First-principles data

monoclinic FePtPdNi in P2/m by r2SCAN -> net moment 1.2 μB per atom
AgBiTe2 in R-3m, started as R-3m by vdW-DF3-opt2 (remark: doubtful: it includes the strain energy of another functional's geometry) -> energy relative to the R3m structure -181.9 meV/atom